Simulation summary

Q: What does rev-vdW-DF2 give for the band of the antisymmetric Si-N stretch of NH bonded to two Si (one mode per cell) at the reacting site after the step N-H* + SiMe2(NMe2)2 → N-SiMe2(NMe2)* + HNMe2 on β-Si3N4(0001) functionalized with NH2 at 6.0/nm² and NH at 6.0/nm² (1.5 nm² cell) (remark: such values missed their lab check in r2SCAN+rVV10; the product may have lower forms)?
A: The wave number (harmonic) is 954 1/cm.